We ran DFT-r2SCAN on PtSbAs in P21/c, No. 14 and found that its As 4s orbital occupancy per atom is 1.7, its mean energy of the filled arsenic 4s states measured from the Fermi level is -11.45 eV, its As 4p orbital occupancy per atom is 3.5 and its mean energy of the filled arsenic 4p states measured from the Fermi level is -3.86 eV.